Simulation summary

Ti6In2O (No. 225)
functional: r2SCAN meta-GGA
rate of change of the band gap with pressure: -0.7 meV/GPa
computed V(dE_g/dV): 0.10 eV
computed direct-gap volume deformation potential a_V: -0.08 eV
bulk modulus −V(∂P/∂V): 136 GPa

La2AgInTe5 (Cmc21)
functional: r2SCAN+rVV10
centre of gravity of the occupied In 5s states with respect to the top of the valence band: -6.13 eV
In 5p electron count per atom (filled states): 1.8
Te 5s electron count per atom (filled states): 1.7
centre of gravity of the occupied Te 5s states with respect to the top of the valence band: -10.83 eV
Te 5p electron count per atom (filled states): 4.5
centre of gravity of the occupied Te 5p states with respect to the top of the valence band: -2.35 eV